At the PBEsol level, Zn$_{6}$Se$_{4}$TeS in C222, No. 21 shows a formation energy of -0.63 eV/atom.

According to r²SCAN+SOC, AuCu4 in Immm has a density of states within about 0.4 eV of the Fermi level of 0.284 states/eV per atom.

At the r²SCAN level, Si substituting for N in InBN2 in I-42d (1 in 16) shows a lattice constant a of 4.551 Å, a lattice constant c of 7.852 Å, a mean distance from the doped site to its 2 nearest neighbours of 1.966 Å and a change in volume per atom of 5.329 %.

At the PET-OMAD-S (machine-learned potential) level, a neutral ruthenium vacancy defect in IrRuNbMg in F-43m, No. 216 (32-atom cell, from the pure elements) shows a formation energy of 1.64 eV.